amorphous indium gallium zinc oxide with an atomic ratio of In:Ga:Zn = 4:1:1, Zn atom (neighbours O at 1.96, 2.04 and 2.04 Å; H at 1.75 Å; nearest metal In at 3.01 Å; 1.75 Å from the defect) at an O vacancy holding two H (charge 0; as two H on metals; the missing O was bonded to 2 In, 1 Ga and 1 Zn; nearest metals Ga at 2.0 Å, In at 2.4 Å, Zn at 2.4 Å, In at 2.5 Å and In at 3.2 Å) | LAK on r2SCAN geometries (remark: such values missed their lab check; a learned potential made the glass) | quadrupole coupling C_Q of ⁶⁷Zn -16.6 MHz | field-gradient asymmetry η 0.70
SiCl4 adsorbed on Si-CH3-terminated a-SiO2 (4.1 Si-CH3 nm⁻²), coverage 0.69 per nm², reacted: split into SiCl3 (on O) and Cl (on Si), 1 Si-Cl bond opened | HSE06-D3//r2SCAN+rVV10 (remark: not checked against measurements; one small patch, and a learned potential made the glass; other products may be lower) | reactive adsorption energy from the gas (negative if exothermic) -1.97 eV
Ru (hcp) sigma-7 (21-30)[0001] symmetric tilt boundary containing Sn, one solute atom per 0.61 nm² | DFT-PBEsol (remark: the same calculation in r2SCAN missed its lab check) | segregation energy from a substitutional site in bulk Ru (negative if bound) (most stable site) -1.64 eV
rutile (TiO2), Cu_Ti, charge -1, spin 1, about D2h symmetry, nucleus: Ti with 6 O at 1.90 to 1.99 Å, 2.92 Å from the atom with the most spin, mean of 2 alike | hybrid DFT (HSE06) (remark: not checked against measurements) | quadrupole coupling eQVzz/h of ⁴⁷Ti -18.8 MHz | field-gradient asymmetry η 0.75
Ag ad-cluster of 6 atoms on Cu(111), lowest flat-lying form | r2SCAN+rVV10 | shortest Ag-Ag distance within the cluster 2.79 Å | shortest distance to a surface Cu atom 2.50 Å | net Bader charge on the cluster -0.15 e | net Hirshfeld spin moment on the cluster 0.0 μB | adhesion energy against the free cluster frozen in this shape (positive if bound) 8.50 eV
pair of neutral Ba and Bi atoms in vacuum, lowest electronic state found, head-on collision, by centre-of-mass energy | scalar-relativistic Hartree-Fock (remark: not checked against measurements; lacks spin-orbit coupling, which matters here) | distance of closest approach (at 1 eV) 2.711 Å | distance of closest approach (at 3 eV) 2.430 Å | distance of closest approach (at 10 eV) 2.077 Å | distance of closest approach (at 30 eV) 1.738 Å | distance of closest approach (at 100 eV) 1.377 Å
L12 Al3Lu (Pm-3m), r2SCAN structure | HSE06 + Boltzmann transport with a constant mean free path (remark: the same calculation in r2SCAN missed its lab check) | apparent carrier density from the size of the mean Hall coefficient at 295 K 5.26 ×10²² cm⁻³ | Hall mobility at 295 K per nm of mean free path 0.898 cm²/(V s)
dimerized Si(100) slab (2×1 reconstruction, one terminal H per dimer atom), band of the rock of CH3 bonded to Al (the 2nd highest in wavenumber of 3 such; 2 modes per cell) at the reacting site after the step Si-H* + AlMe3 → Si-AlMe2* + CH4, 1.2 nm² cell | r2SCAN+rVV10 (remark: not checked against measurements; this method's intensities are noisy on Si and Ge, and weak ones by twofold or more; the product may have lower forms) | infrared intensity (per cell, field normal to the surface) 0.1 km/mol
the aqueous cleavage of the Si-O bond of Si(OH)3-OH by water (helped by H3PO4), 3 further explicit waters, etchant at 1 mol/L, associative path | LC-ωPBE-D3(BJ)/SMD//B3LYP-D4 (remark: this method missed its lab check; in ωB97M-V/SMD it lies below a neighboring minimum, so is no barrier from that side) | Gibbs energy of the first transition state relative to the separated reactants (Si-O forms and 2 H transfers, 25 °C) 75.2 kJ/mol | Gibbs energy of the second transition state relative to the separated reactants (H transfer, 25 °C) 72.9 kJ/mol | Gibbs energy of the third transition state relative to the separated reactants (Si-O breaks, 25 °C) 69.2 kJ/mol
the gas-phase reaction Ni(EtCp)2 + NH3 → Ni(EtCp)(NH2) + EtCpH | transition-state theory on ωB97M-V//PBE0-D3(BJ) (remark: not checked against measurements; the barrier from the reactants' complex may be much higher) | log10 of the rate per molecule in s⁻¹ under 100 Pa of the co-reactant (200 °C) -12.1 | log10 of the rate per molecule in s⁻¹ under 100 Pa of the co-reactant (300 °C) -9.6 | log10 of the rate per molecule in s⁻¹ under 100 Pa of the co-reactant (400 °C) -7.8
NH2/H-terminated AlN(10-10) (one NH2 on each top-layer Al, one H on each top-layer N), Al atom (in C2H6Al; bonded to 2 C, and to 2 N of the surface) of the adsorbed product of the step N-H* + AlMe3 → N-AlMe2* + CH4, coverage 1.08 per nm² | PBEsol ΔSCF on r2SCAN+rVV10 geometries (remark: its lab check passed, but had no case like this; the product may have lower forms) | core-level Al 2p3/2 binding-energy shift (relative to the substrate's own line) -0.18 eV
low-density a-InGaZnO4 (ρ = 5.53 g/cm³), O atom (bonded to 1 In, 1 Ga and 1 Zn; 2.64 Å from the defect) at an O vacancy (charge +2; the missing O was bonded to 2 In, 1 Ga and 1 Zn; nearest metals Ga at 2.0 Å, Zn at 2.0 Å, In at 2.2 Å, In at 2.7 Å and In at 2.8 Å) | LAK on r2SCAN geometries (remark: such values missed their lab check; a learned potential made the glass) | quadrupole coupling C_Q of ¹⁷O 5.25 MHz
surface step CH2NC(CH3)NC* + O* → CHNC(CH3)NC* + OH* on the (111) face of iridium | RPBE//rev-vdW-DF2 (remark: not checked against measurements) | reaction energy (each species adsorbed separately) 0.09 eV
amorphous Si3N4 with 4.3 NH2 and 4.3 NH per nm², reaction Mo(CO)6 → Mo(CO)5* + CO at a full inhibitor layer of 1,2,4-triazole (bound by triazole + NH2* → C2H2N3* + NH3; 3.4 per nm²), 1.16 nm² cell, gas at 10 Pa | transition-state theory on optB88-vdW//r2SCAN+rVV10 (remark: not checked against measurements; its edge-sharing tetrahedra may be unusually reactive; one patch of a glass that a learned potential made; the slab has a lower form; with estimated vibrations) | log10 of the net rate per site in s⁻¹, ignoring competing reactions (150 °C) -12.3 | log10 of the net rate per site in s⁻¹, ignoring competing reactions (250 °C) -10.1 | log10 of the net rate per site in s⁻¹, ignoring competing reactions (350 °C) -8.5
GaAs (F-43m) at a substitutional Si doping level of 6.9×10²⁰ cm⁻³ (Ga-site dopant fraction x = 3.12%), periodic array of neutral dopants, at the undoped r2SCAN lattice, no spin-orbit coupling | DFT (r2SCAN) (remark: not checked against measurements) | shift of the valence band edge on doping (aligned at the host's cores) -0.059 eV | spectral weight kept by the valence band edge 99 % | share of the valence band edge on Si 0.4 % | shift of the conduction band edge on doping (aligned at the host's cores) -0.108 eV | spectral weight kept by the conduction band edge 91 % | share of the conduction band edge on Si 3.8 %
MoF6 adsorbed on 4H-SiC(0001), with one OH on each top Si atom, coverage 1.02 per nm², intact | rev-vdW-DF2//r2SCAN+rVV10 (remark: not checked against measurements; the gap nearly closes, so it's sensitive to the cell and method; an idealized termination) | adsorption energy (negative if bound) -0.25 eV
slab model of the orthorhombic Pca21 Hf0.5Zr0.5O2 (101) surface (free-standing, 8 cation layers), polar axis c, Hf and Zr in alternate planes, with 1 × (Cl⁻ added on the positive face and H⁺ added on the negative face) per 37 Å² cell | LDA on r2SCAN+rVV10 geometries (remark: not checked against measurements; sensitive to the arrangement of H) | vacuum level at the polarization's positive face minus that at its negative face 1.21 eV
gas-phase ion-pair formation e⁻ + dmamp → (CH3)2NCH2C(CH3)2⁺ (rearranged) + O⁻ + e⁻, parent molecule: 1-dimethylamino-2-methyl-2-propoxyl radical | B2GP-PLYP-D3(BJ)//ωB97X-D3(BJ) (remark: not checked against measurements) | thermochemical threshold energy at 0 K 7.78 eV
bare molybdenum(110), reaction MoCl5 → MoCl4* + Cl* at a full inhibitor layer of diethyl disulfide (bound by Et2S2 → 2 C2H5S*; 2.6 per nm²), 1.54 nm² cell | r2SCAN+rVV10 (remark: not checked against measurements; the inhibitors move aside, over an unknown barrier) | reaction energy (from the separated reactants to the adsorbed products) -4.88 eV
Ge (Fd-3m), (111) coherent twin boundary, with 2×10²⁰ free electrons per cm³ | HSE06 on r2SCAN geometries (remark: not checked against measurements; the cell has little or no gap) | fault energy 31.1 mJ/m²
bare RuAl(110), reacted MoF6 (split into F5Mo (on Al and Ru) and F (on Al and Ru)), coverage 1.00 per nm² | r2SCAN on r2SCAN+rVV10 geometries (remark: other products may be lower) | work function with the adsorbate 5.25 eV
HfO2 (110) surface (monoclinic, bulk space group P21/c), with water at a chemical potential of -1.0 eV from a free molecule's energy at 0 K, lowest termination found | r2SCAN+rVV10 (remark: not checked against measurements) | water coverage 7.9 H2O per nm²
antipolar orthorhombic (Pbca) Hf0.5Zr0.5O2 with Gd on 3.12% of the cation sites and Ta on 3.12% of the cation sites, stress-free, one quasi-random Hf15Zr15GdTaO64 cell | HSE06 on r2SCAN+rVV10 geometries (remark: not checked against measurements; 4f levels left out) | highest filled level relative to the polar Pca21 phase's (aligned at the anions) -0.13 eV | lowest empty level relative to the polar Pca21 phase's (aligned at the anions) -0.09 eV
amorphous indium gallium zinc oxide with an atomic ratio of In:Ga:Zn = 3:1:2, In atom (neighbours O at 2.05, 2.06, 2.14, 2.14 and 2.20 Å; nearest metal In at 3.23 Å; 2.59 Å from the defect) at an O vacancy (charge +2; the missing O was bonded to 3 In; nearest metals In at 2.1 Å, In at 2.2 Å, In at 2.6 Å, In at 2.7 Å and Zn at 3.6 Å) | DFT (r2SCAN) (remark: not checked against measurements; a learned potential made the glass; without the cell's charged background, about 0.2 eV higher per unit of positive charge; with the core hole its sign may differ) | initial-state In 1s binding-energy shift (relative to its element's mean in the defect-free film) 0.45 eV | initial-state In 1s binding-energy shift (relative to the same atom without the defect) 0.40 eV
Sc3RuC4 (C2/m), r2SCAN structure, axes b < c < a | LAK + Boltzmann transport with a constant relaxation time (remark: the same calculation in r2SCAN missed its lab check on Hall coefficients for a constant mean free path; the mean Hall coefficient's sign depends on the scattering that is assumed; so anisotropic that a polycrystal's value can lie far from the mean) | ordinary weak-field Hall coefficient at 295 K (negative if electron-like) (averaged over directions) 5.29 ×10⁻¹⁰ m³/C
the reaction Rh(CH2CHCHCH2)(Cp)* + O* → Rh(CH2CHCHCH2)* + cyclo[CH(O)CHCHCHCH]* on Rh(111) | harmonic transition-state theory on rev-vdW-DF2 (remark: this method missed its lab check on barriers; a lower path, on which other bonds change too, may exist; only an estimate, as no saddle converged) | log10 of the forward rate constant in s⁻¹ (200 °C, per site at unit coverages) -3.4 | log10 of the forward rate constant in s⁻¹ (300 °C, per site at unit coverages) -0.6 | log10 of the forward rate constant in s⁻¹ (400 °C, per site at unit coverages) 1.3 | log10 of the backward rate constant in s⁻¹ (300 °C, per site at unit coverages) 3.5
amorphous In-Ga-Zn oxide (In:Ga:Zn = 1:2:1), O atom (bonded to 3 In and 1 Zn at 2.10 to 2.20 Å), defect-free, quenched sample 3 | HSE06 on r2SCAN geometries (remark: such values missed their lab check; a learned potential made the glass) | quadrupole coupling C_Q of ¹⁷O -3.15 MHz
gas-phase reaction SiH2(NH2Me) → SiH2 + MeNH2 | PBE0-D3(BJ) (remark: not checked against measurements) | bond dissociation enthalpy at 298 K 141.9 kJ/mol | reaction entropy at 298 K and 1 bar 145 J/(mol K)
O-site N in amorphous In-Ga mixed oxide ([In]:[Ga] = 3:1), at an O site originally bonded to In at 2.06 Å, In at 2.07 Å, In at 2.10 Å | DFT (r2SCAN) (remark: a learned potential made the glass; not checked against measurements, and a related check on crystals missed; one site in one model; in a larger cell the conduction band may take its electrons) | transition level above valence band (+1/-1) 1.30 eV
clean (100) surface of TiN, reaction RuCp2 → C10H9Ru* + H* (by C-H scission, with the H going to the surface's N; RuCp2 = bis(cyclopentadienyl)ruthenium) at a full inhibitor layer of 3-hexyne (bound by hexyne → C6H9* + ½ H2; 2.8 per nm²), 1.78 nm² cell | optB88-vdW//r2SCAN+rVV10 (remark: not checked against measurements; a spectator ligand has slipped on or left its metal; an unconfirmed saddle) | transition-state energy (relative to the separated reactants) 2.62 eV | shift of the transition-state energy by the inhibitor (inhibited less uninhibited surface, each at its best site) 2.31 eV
ZrSi2 (Cmcm), (111) surface, outer planes as cut: Zr/Zr/Si/Si2 at depths of 0.0/0.7/0.9/1.7 Å, axes: 3.7 × 14.8 × 3.7 Å | rev-vdW-DF2 (remark: not checked against measurements) | surface energy (at mid-range chemical potentials) 2.50 J/m2 | surface energy (Si-poor limit) 2.45 J/m2 | surface energy (Si-rich limit) 2.54 J/m2
gaseous Bi(OtBu), name: (tert-butoxo)bismuth | ωB97M-V//ωB97X-D3(BJ) (remark: the singlet is spin-contaminated, so the true gap is probably about twice this) | electronic energy of the singlet relative to the triplet 0.22 eV